First-principles data

Within PBE0, orthorhombic Au1 Se3 Th1 Tl1 [Cmcm] is found to have a strong-absorption onset (α = 10 μm⁻¹) of 3.446 eV, a reflectivity R(λ = 589 nm) of 26.61 %, a n at 589 nm of 3.131, an extinction coefficient κ (λ = 589 nm) of 0.000, a n at 193 nm of 2.095 and an extinction coefficient κ (λ = 193 nm) of 2.170.

SnGeSi4 [I-4m2] was studied in optPBE-vdW (remark: doubtful: it includes the strain energy of another functional's geometry), where its formation energy from the elements equals 0.1 eV/atom.

Within hybrid DFT (HSE06), orthorhombic As1 Cu2 Hf2 S7 Sc2 [Pmc21] (far configuration) (remark: doubtful: it includes the strain energy of another functional's geometry) is found to have an E_int of the pair (< 0 for attraction) of -0.134 eV.

BaSi2 [C2/m] was studied in MS1, where its electronic density of states near the Fermi level (within about 0.2 eV) equals 0.326 states/eV per atom.